Calculated properties

Calculations on the reaction Ge-S + HBr → Ge-Br + H-S of one molecule with one Ge-S bond in amorphous GeS2 (at one 2.21 Å bond picked for a low transition state, with the attacked Ge bonded to 4 S, and the leaving S to 2 Ge at an angle of 99° to the bond, in the product) with r²SCAN+rVV10 (remark: a learned potential made the glass; the attacked bond doesn't fully break) yield a Bader charge on the attacked Ge atom of 1.41 e, a partial charge (Bader) on the leaving S of -0.30 e, a Bader charge of the bromine from the molecule of -0.51 e and an AIM charge on the hydrogen atom being transferred of 0.06 e.
Calculations on the band of the symmetric N-C stretch of CH3 bonded to N (one mode per cell) at the reacting site after the step N-H* + Mo(NtBu)2(NMe2)2 → N-Mo(NtBu)2(NMe2)* + HNMe2 on β-phase Si₃N₄ (0001) surface with areal densities of 6.0 NH₂/nm² and 6.0 NH/nm² (lateral cell size 1.5 nm²) with r²SCAN+rVV10 (remark: such values missed their lab check in r2SCAN+rVV10; the product may have lower forms) yield a harmonic vibrational frequency of 975 1/cm and a harmonic wavenumber after deuteration (H → D) of 840 1/cm.
Calculations on on Rh(111), the step Rh(cyclo-CCHCHCHCH)(CH₂CHCHCH₂)(a) → Rh(CH₂CHCHCH₂)(a) + cyclo-CCHCHCHCH(a) with harmonic transition-state theory on rev-vdW-DF2 (remark: this method missed its lab check on barriers; an adsorbate's ring lies on the surface, and has nearly left its metal) yield a log10 of the forward rate constant in s⁻¹ at 200 °C of 3.4, a log10 of the forward rate constant in s⁻¹ at 300 °C of 5.0 and a log10 of the forward rate constant in s⁻¹ at 400 °C of 6.2.
Calculations on an O atom (bonded to 2 In and 2 Zn at 2.00 to 2.52 Å) in amorphous oxide with a metal composition of In:Ga:Zn = 5:1:6 (defect-free quenched configuration #6) with HSE06 on r²SCAN geometries (remark: such values missed their lab check; a learned potential made the glass) yield a NQCC C_Q for ¹⁷O of 6.67 MHz.
Calculations on a 5-layer stack of H-MoTe2 in AbA BcB AbA BcB CaC stacking (stacking written from the bottom layer up, anion sites capitalized) with optB86b-vdW (remark: not checked against measurements) yield a VBM energy with the top-side vacuum level set to zero of -5.026 eV and a conduction-band minimum (CBM) measured from the upper-surface vacuum level of -4.193 eV.
Calculations on the reaction WCl4* → WCl3* + Cl* (further dissociation; following WCl5 → WCl4* + Cl*; the grafted W is bonded to four Co of the surface) on Co(0001) clean surface (0.84 nm² slab cell) with transition-state theory on RPBE//r²SCAN+rVV10 (remark: not checked against measurements) yield a log₁₀ of the first-order rate constant for barrier crossing at 100 °C, in s⁻¹ of 10.1, a log₁₀ of the first-order rate constant for barrier crossing at 200 °C, in s⁻¹ of 10.7, a log₁₀ of the first-order rate constant for barrier crossing at 300 °C, in s⁻¹ of 11.1 and a log₁₀ of the first-order rate constant for barrier crossing at 400 °C, in s⁻¹ of 11.3.
With PBEsol ΔSCF on r²SCAN+rVV10 geometries, we obtain for a Co atom (in C11H10Co2O5; bonded to 5 C and Co, and to W of the surface) of the adsorbed product of the step CCTBA → CO* + C11H10Co2O5* (CCTBA dissociates at its Co-C bond) on clean W(110) surface (0.88 nm⁻² coverage) (remark: its lab check passed, but had no case like this; its calibration, in a metal, may not carry over; the product may have lower forms; less sure for a transition metal in a compound) an E_B(Co 2p3/2) (E_F = 0, calibrated to one experimental line) of 779.36 eV.
With rev-vdW-DF2, we obtain for Ru(acac)2(CO)2 adsorbed on Ru(10-15) precovered with 4.1 CH3 per nm² (1.69 nm² cell, acac: acetylacetonate) (remark: this method missed its lab check on clean surfaces; an adsorbed state may be short-lived) a change in adsorption energy relative to the clean surface (positive = weaker binding) of 1.01 eV.
Calculations on the band of the O-C stretch of CH3 bonded to O (the 2nd highest in wavenumber of 3 such; one mode per cell) at the reacting site before the step O-Hf(OMe)3* + H2O → O-Hf(OH)(OMe)2* + MeOH (earlier: Hf(OMe)4 monomer binds at O-H and loses OMe as MeOH) on OH-terminated α-cristobalite SiO₂(101) with 4.9 single Si-OH groups per nm² (lateral cell size 1.6 nm²) with r²SCAN+rVV10 (remark: such values missed their lab check in r2SCAN+rVV10) yield a harmonic vibrational frequency of 1108 1/cm.
With optB88-vdW//rev-vdW-DF2, we obtain for the reaction Co(tmeda)* → Co(CH3N(CH2)CH2CH2N(CH3)CH3)* + H* on Co/Si-terminated CoSi2(110) (tmeda: tetramethylethylenediamine) (remark: the same calculation in rev-vdW-DF2 missed its lab check) an E_TS − E_IS, with the adsorbed reactant as initial state of 1.28 eV.
Calculations on interstitial boron near the Si(001)/SiO₂ interface (model 2) (0.6 Å into the Si from interface 1, bonded to 2 O + 1 Si at charge +1, bonded to 2 O + 1 Si at charge -1) with HSE06 (remark: one site in one model; one charge is only metastable; includes a wider rearrangement of the stack; not converged with the cell's size; this method missed its lab check) yield a vertical (Franck–Condon) transition level from charge state -1 to 0, above E_V of Si of 0.77 eV, an energy gained by relaxing the defect in charge state 0 from the geometry of charge state -1 of 0.38 eV and a 1D configuration coordinate offset ΔQ, charge states 0/-1 of 3.7 amu^½ Å.
With RPBE on rescaled r²SCAN geometries, we obtain for interstitial P in Mo3Si (Pm-3n) (under 1 bar of P2, if no compound forms) (remark: not checked against measurements) a log₁₀ solubility of P (P/host atomic ratio) at 100 °C of -63.4, a log₁₀ solubility of P (P/host atomic ratio) at 400 °C of -37.0 and a log₁₀ solubility of P (P/host atomic ratio) at 800 °C of -24.6.
Calculations on SiH3(NMe2) adsorbed on fluorinated anatase TiO2(001), with 4.7 terminal F per nm² (coverage 0.78 per nm², intact) with r²SCAN+rVV10 (remark: the real surface's reconstruction is left out) yield a minimum N-Ti distance between adsorbate N and surface Ti of 2.16 angstrom, a minimum H-Ti distance between adsorbate H and surface Ti of 1.88 angstrom, a minimum Si-O distance between adsorbate Si and surface O of 1.70 angstrom, a largest adsorption-induced change in Si-H bond length of 0.223 angstrom, a largest adsorption-induced change in Si-N bond length of 0.179 angstrom and a largest adsorption-induced change in C-N bond length of 0.029 angstrom.
With RPBE-D3(0) on r²SCAN+rVV10 geometries, we obtain for a single Br atom on free-standing graphene with a 5-7-7-5 (Stone-Wales) defect (remark: barely checked against measurements) an energy released on binding the free atom at its most stable site of 0.93 eV, an E_ads(½ Br₂) at the deepest site of 0.18 eV and an energy relative to an adatom on the pristine sheet, at its deepest site of -0.13 eV.
Calculations on an O atom (bonded to 1 In, 1 Ga and 1 Zn; to 2 In, 1 Ga and 1 Zn without the defect; 2.47 Å from the defect) at interstitial H (charge -1; as a hydroxyl; nearest metals Ga at 2.5 Å, Ga at 2.6 Å, Ga at 2.6 Å, In at 2.8 Å and In at 2.8 Å) in amorphous oxide with a metal composition of In:Ga:Zn = 3:2:1 with r²SCAN (remark: not checked against measurements; a learned potential made the glass; it may ionize in a larger cell; metals trap two of the electrons, and in HSE06 such forms are almost never as stable as charge +1; includes a lasting rearrangement of the glass; without the cell's charged background, about 0.2 eV higher per unit of positive charge; with the core hole its sign may differ) yield an initial-state ΔBE(O 1s) vs. the O mean in the defect-free film of 0.05 eV and a defect-induced initial-state shift in the O 1s binding energy of the same atom of -0.15 eV.
With transition-state theory on r²SCAN+rVV10, we obtain for the reaction B-C + CH3OH → B-OCH3 + H-C of one molecule with one B-C bond in Si₂₈B₂₄N₅₄C₈H₁₀ model of amorphous SiBCN with 8 at.% hydrogen (at one representative 1.6 Å B–C bond, attacked B coordinated by 2 N and 1 C, leaving C by 2 B and 2 Si at 92°, 118° and 121° to that bond) (remark: not checked against measurements; the glass is a bond-switching model; other bonds change too; includes the molecule's move from another atom, where it may react more easily; no tunnelling or back reaction) a log10 of the frequency factor in s⁻¹ at 25 °C, zero-point term included of 13.3, a log10 of the frequency factor in s⁻¹ at 400 °C, zero-point term included of 12.2 and a log10 of the frequency factor in s⁻¹ at 900 °C, zero-point term included of 11.9.
With r²SCAN, we obtain for the sulfur–vacancy pair in carbon (No. 227) (net spin moment: 1 μB for charge -1, 0 μB for charge -2) (remark: such values missed their lab check) a 0 K emission peak width (FWHM) for capture of a VBM hole by the -2 charge state of 0.29 eV.
With CCSD(T)//ωB97X-D3(BJ), we obtain for the gas-phase ligand exchange GaH(C2H5)2 + AlH3 → GaH2(C2H5) + AlH2(C2H5) (remark: not checked against measurements) a ΔH_rxn at 298 K of -1.9 kJ mol⁻¹.
With r²SCAN, we obtain for ordered S-for-Cu substitution (1 per 16 Cu sites) in copper (No. 225) (charge-neutral Cu₁₅S supercell (Im-3m) under uniaxial tensile stress along [110]) a volume strain ε_V in tension at ε = 1% of 0.3 %, a volume strain ε_V in tension at ε = 2.5% of 0.6 %, a volume strain ε_V in tension at ε = 5% of 1.1 %, a volume strain ε_V in tension at ε = 6.2% of 1.2 %, a volume strain ε_V in tension at ε = 7.5% of 1.3 % and a volume strain ε_V in tension at ε = 8.8% of 1.4 %.
Calculations on a C atom (in C4H10O3P; bonded to 2 H, C and P) of reacted BuPO3H2 (split into C4H10O3P (on Ti) and H (on Ti)) on clean TiN(100) slab (0.56 nm⁻² coverage) with r²SCAN+rVV10 (remark: other products may be lower) yield a length of the C–H bond of 1.09 angstrom, a length of the C–C bond of 1.53 angstrom, a length of the C–P bond of 1.80 angstrom and a z coordinate relative to the highest non-hydrogen atom of the slab without adsorbate of 4.4 angstrom.
Calculations on a Si atom (in H5Si2; bonded to 2 H and Si, and to O of the surface) of reacted Si2H6 (split into H5Si2 (on Hf and O) and H (on Hf)) on bare monoclinic HfO2(001) (coverage 0.95 per nm²) with HSE06 ΔSCF on r²SCAN+rVV10 geometries (remark: its lab check passed, but had no case like this; the surface is metastable, as it has a lower form; other products may be lower) yield a Si 2p3/2 core-level binding energy (CLBE, from the surface's pre-adsorption vacuum level, aligned to one measured peak) of 107.14 eV.
With HSE06 on r²SCAN geometries, we obtain for an extra Ba atom in porous organosilicate glass (SiCOH) with two methyl groups to three Si (Fermi level at mid-gap) (remark: not checked against measurements; the glass is a bond-switching model) a q of the most stable charge state of 2 e.
Calculations on N diffusion along the coincidence interface of Cu(111) with N-terminated WC-type TaN(0001) (near-coincidence 4:3 cell, rotated through 30°, TaN layer under -0.6% and -0.6% in-plane strain) with GGA-PBEsol (remark: the same calculation in r2SCAN missed its lab check; an idealized interface) yield an energy barrier for interstitial nitrogen migration parallel to [1̄01] of 1.10 eV and an energy barrier for interstitial nitrogen migration parallel to [12̄1] of 1.10 eV.
With HSE06 at r²SCAN's lattice, we obtain for the complex formed by substitutional tin on the gallium site and substitutional beryllium on the gallium site in gallium arsenide (charge 0, Cs symmetry, local vibrational mode: the 2nd highest of 3) a harmonic frequency calculated in the 64-atom host supercell with one k-point of 496 1/cm.
Calculations on gaseous Nb(O)H(OiPr)2 (name: hydridodiisopropoxooxoniobium) with G0W0@ωB97X-D3(BJ)//ωB97X-D3(BJ) (remark: not checked against measurements) yield a binding energy of the occupied level numbered 19 from the HOMO, degenerate sets counted once of 24.7 eV, a binding energy of the occupied level numbered 20 from the HOMO, degenerate sets counted once of 26.3 eV and a binding energy of the occupied level numbered 21 from the HOMO, degenerate sets counted once of 30.4 eV.
Calculations on a surface Ta atom (bonded to 10 Ta, and to 2 F of the adsorbate; level with the adsorbate-free surface's top heavy atom) beside reacted WF6 (split into F4W (on Ta) and 2 × F (on Ta)) on clean Ta(110) surface (0.81 nm⁻² coverage) with RPBE ΔSCF on r²SCAN+rVV10 geometries (remark: its lab check passed, but had no case like this; other products may be lower) yield an E_B(Ta 4f7/2) (E_F = 0, calibrated to one experimental line) of 22.39 eV and a tantalum 4f7/2 core-electron binding energy shift (ΔCEBE) from the same level in the substrate of 0.83 eV.
Calculations on an O atom (bonded to 2 Ga and 2 Zn; 3.07 Å from the defect) at an O vacancy (charge +2; the missing O was bonded to 2 Ga and 2 Zn; nearest metals Ga at 2.2 Å, Zn at 2.4 Å, Ga at 2.4 Å, Zn at 2.7 Å and Zn at 2.8 Å) in amorphous Ga-Zn oxide (Ga:Zn = 2:1) with r²SCAN (remark: not checked against measurements; a learned potential made the glass; without the cell's charged background, about 0.2 eV higher per unit of positive charge; with the core hole its sign may differ) yield an initial-state ΔBE(O 1s) vs. the O mean in the defect-free film of -0.04 eV and a defect-induced initial-state shift in the O 1s binding energy of the same atom of 0.17 eV.
With HISS, we obtain for Ca on Ga's site next to P on N's site in wurtzite GaN (P63mc) (net spin 0 μB at charge +3 and 1 μB at charge +2, in a metastable form at charge +3) (remark: it has rearranged away from the named sites; one charge is never the lowest (negative U); the same atoms are lower as another defect) a mass-weighted lattice relaxation ΔQ between the +3 and +2 charge states of 2.15 amu^½ Å and a ΔR_max between charge states +3 and +2 of 0.14 angstrom.
Calculations on N on O's site next to Zn on Ga's site in InGaZnO4 (P2/m) (with its cations ordered, on the O site with 2 Ga + 2 Zn neighbours at a mean 1.99 Å, net spin 2 μB at charge +2 and 1 μB at charge +1, in a metastable form at charge +2) with HISS + one-dimensional multiphonon theory with HSE06 coupling (remark: one charge is never the lowest (negative U); other routes probably dominate; such values missed their lab check badly, and real capture can be far faster) yield a direct multiphonon-emission cross section for conduction-band electron capture at 300 K, q = +2 of 3.6e-16 cm² and a direct multiphonon hole capture cross-section at 300 K, charge state +1 of 1e-19 cm².
Calculations on an orthorhombic (Pca2_1) Hf₀.₅Zr₀.₅O₂(001) ferroelectric capacitor with Ti-terminated TiN(111) electrodes at zero bias (8 cation planes thick, ordered alloy, rock-salt TiN strained to fit the film, abrupt single-domain model, polarization counted from cubic fluorite, with Nb in place of all the outermost cations and 1/2 O added for each outermost cation at its top interface, polarized away from the top interface) with r²SCAN+rVV10 (remark: not checked against measurements; the film became distorted at an interface; the reference film became distorted at an interface) yield an electron barrier shift ΔΦ_e at the upper interface (nonstoichiometric minus stoichiometric) of 0.70 eV.
Calculations on an Al atom (bonded to 4 O at 1.73 to 1.80 Å; 3.4 Å from the defect's centre; 2.3 Å into the amorphous Al2O3 from the interface) at an O vacancy (charge +2; 1.2 Å into the amorphous Al2O3 from the interface) in a stack of amorphous Al₂O₃/amorphous InGa₃Zn₂O₈ heterostructure with HSE06 ΔSCF (remark: atoms' shifts narrowly missed their lab check; one small model of the interface; includes a wider rearrangement of the stack; atoms move off their sites; the frozen core made Al's shifts 12% off in test molecules) yield an Al 2p core-level shift (CLS) referenced to the same atom in the defect-free cell of 0.97 eV.
Calculations on Pt on Ga's site in zinc-blende GaP (F-43m) (charge +1, spin 1, about Cs symmetry, nucleus: Ga with 4 P at 2.35 to 2.38 Å, 3.86 Å from the atom with the most spin, mean of 2 alike) with r²SCAN on HSE06 geometries (remark: the ground state is unsure; rough, as it's sensitive to the k-mesh; the isotropic part lacks core polarization; in a test radical the isotropic part was over 25% off the all-electron value) yield an isotropic hyperfine parameter a(⁶⁹Ga) of 32.6 MHz and a dipolar hyperfine coupling T(⁶⁹Ga) (A∥ = A_iso + 2T) of 3.71 MHz.